Relaxed structures from a DFT study of the reaction H2* → 2 H* on Rh(211) precovered with 2.2 (EtCp) per nm²

They can include metastable forms and reference structures, such as a clean host or a free molecule. Learned potentials proposed many of the starting structures, and made any amorphous part.

A slab (C28H36Rh120), relaxed in rev-vdW-DF2 with the first 60 atoms held:
184
Lattice="13.4753 0 0 -2.6951 13.2031 0 0 0 27.5" pbc="T T F"
Rh 6.738 0 6
Rh -0.27 1.32 6
Rh 6.199 2.641 6
Rh -0.808 3.961 6
Rh 5.66 5.281 6
Rh -1.347 6.601 6
Rh 5.121 7.922 6
Rh -1.887 9.242 6
Rh 4.582 10.562 6
Rh -2.426 11.883 6
Rh 2.156 0.44 6.778
Rh 8.624 1.76 6.778
Rh 1.617 3.081 6.778
Rh 8.085 4.401 6.778
Rh 1.078 5.721 6.778
Rh 7.546 7.042 6.778
Rh 0.539 8.362 6.778
Rh 7.007 9.682 6.778
Rh 0 11.002 6.778
Rh 6.468 12.323 6.778
Rh 11.05 0.88 7.556
Rh 4.043 2.2 7.556
Rh 10.511 3.521 7.556
Rh 3.504 4.841 7.556
Rh 9.972 6.161 7.556
Rh 2.965 7.482 7.556
Rh 9.433 8.802 7.556
Rh 2.426 10.122 7.556
Rh 8.894 11.443 7.556
Rh 1.887 12.763 7.556
Rh 0 0 8.334
Rh 6.468 1.32 8.334
Rh -0.539 2.641 8.334
Rh 5.929 3.961 8.334
Rh -1.078 5.281 8.334
Rh 5.39 6.601 8.334
Rh -1.617 7.922 8.334
Rh 4.851 9.242 8.334
Rh -2.156 10.562 8.334
Rh 4.312 11.883 8.334
Rh 8.894 0.44 9.112
Rh 1.887 1.76 9.112
Rh 8.355 3.081 9.112
Rh 1.347 4.401 9.112
Rh 7.816 5.721 9.112
Rh 0.808 7.042 9.112
Rh 7.277 8.362 9.112
Rh 0.27 9.682 9.112
Rh 6.738 11.002 9.112
Rh -0.269 12.323 9.112
Rh 4.312 0.88 9.89
Rh 10.78 2.2 9.89
Rh 3.773 3.521 9.89
Rh 10.241 4.841 9.89
Rh 3.234 6.161 9.89
Rh 9.702 7.482 9.89
Rh 2.695 8.802 9.89
Rh 9.163 10.122 9.89
Rh 2.156 11.443 9.89
Rh 8.624 12.763 9.89
Rh 13.192 1.317 10.658
Rh 6.184 2.643 10.661
Rh 12.651 3.955 10.663
Rh 5.643 5.276 10.665
Rh 12.116 6.597 10.656
Rh 5.1 7.917 10.669
Rh 11.57 9.239 10.659
Rh 4.566 10.56 10.656
Rh 11.032 11.882 10.663
Rh 4.026 13.198 10.659
Rh 2.137 0.448 11.41
Rh 8.605 1.757 11.392
Rh 1.599 3.067 11.421
Rh 8.064 4.423 11.422
Rh 1.065 5.705 11.4
Rh 7.528 7.031 11.43
Rh 0.522 8.352 11.394
Rh 6.988 9.678 11.423
Rh -0.021 11.002 11.391
Rh 6.447 12.304 11.411
Rh 11.053 0.881 12.19
Rh 4.039 2.211 12.189
Rh 10.507 3.545 12.196
Rh 3.506 4.841 12.234
Rh 9.968 6.162 12.181
Rh 2.966 7.473 12.204
Rh 9.429 8.815 12.217
Rh 2.428 10.111 12.195
Rh 8.894 11.441 12.189
Rh 1.886 12.773 12.19
Rh 6.459 1.325 13.021
Rh -0.538 2.637 13.03
Rh 5.924 3.956 13.03
Rh 12.384 5.286 13.042
Rh 5.388 6.589 13.02
Rh -1.617 7.927 13.029
Rh 4.846 9.248 13.022
Rh 11.311 10.559 13.028
Rh 4.303 11.885 13.038
Rh 10.781 13.194 13.029
Rh 8.853 0.46 13.668
Rh 8.33 3.05 13.664
Rh 1.314 4.419 13.684
Rh 0.755 7.034 13.679
Rh 7.255 8.36 13.672
Rh 0.249 9.671 13.692
Rh -0.29 12.282 13.673
Rh 1.83 1.715 13.82
Rh 6.677 10.996 13.819
Rh 7.77 5.698 13.897
Rh 10.744 2.191 14.393
Rh 9.732 7.467 14.433
Rh 2.096 11.419 14.4
Rh 4.259 0.839 14.451
Rh 3.685 3.493 14.475
Rh 10.188 4.785 14.508
Rh 3.208 6.187 14.502
Rh 2.66 8.796 14.485
Rh 9.092 10.134 14.491
Rh 8.547 12.789 14.451
C 1.99 1.605 15.977
C 7.717 5.037 15.983
C 7.764 6.469 16.025
C 6.792 11.087 15.968
H 6.811 4.441 16.12
H -1.632 11.309 16.095
C 2.491 2.966 16.237
H 6.9 7.119 16.156
C 7.311 12.448 16.216
C 3.129 0.705 16.274
H 0.965 1.328 16.25
C 4.059 7.044 16.326
C 3.73 8.475 16.328
C 7.917 10.175 16.294
H 5.766 10.843 16.265
H 9.35 0.087 16.446
C 9.062 4.52 16.357
H -0.005 6.218 16.367
C 9.132 6.896 16.357
H -0.673 8.636 16.41
H 11.174 2.564 16.525
H 1.808 3.776 16.487
C 9.914 5.668 16.536
H 5.065 6.652 16.458
H 4.474 9.259 16.461
C 4.299 1.49 16.571
H 8.63 2.434 16.565
C 3.893 2.904 16.555
C 9.088 10.954 16.609
C 8.7 12.367 16.561
H 0.302 12.87 16.584
C 2.86 6.326 16.664
C 2.327 8.59 16.664
H 7.741 9.165 16.667
H 6.419 1.533 16.836
C 1.789 7.273 16.809
H 9.313 7.771 16.988
H 1.816 9.499 16.978
H 2.999 13.14 17.026
C 9.166 3.223 17.126
H 4.463 3.679 17.074
H 2.822 5.324 17.082
H 10.865 5.652 17.069
H 10.513 9.45 17.148
H 9.272 13.154 17.055
C 0.386 6.892 17.157
C -1.935 11.349 17.156
C 5.546 1.005 17.259
C -0.569 8.062 17.347
C 10.292 10.499 17.389
H -2.109 12.404 17.419
C 10.581 2.759 17.452
H -1.567 7.702 17.633
H -1.098 10.988 17.771
H 10.566 1.828 18.038
H 11.14 3.516 18.022
H 8.606 3.361 18.074
H 0.422 6.271 18.074
H -0.219 8.744 18.137
H 10.028 10.528 18.466
C 5.497 1.212 18.78
H 5.389 2.277 19.035
H 4.645 0.674 19.223
H 6.419 0.843 19.253
